Calculated properties

AcSbOSe2 (P4/nmm); r2SCAN+rVV10; mean atomic volume 25.0 Å³ per atom